DFT results

SevenNet-l3i5 (machine-learned potential) gives TlIn2P3 (P3m1) a polycrystalline shear modulus in the Voigt-Reuss-Hill approximation of 31.67 GPa, a VRH Young's modulus of 78.58 GPa, a single-crystal elastic constant C11 of 98.54 GPa, a single-crystal elastic constant C12 of 31.15 GPa, a single-crystal elastic constant C13 of 24.82 GPa and a single-crystal elastic constant C33 of 96.03 GPa.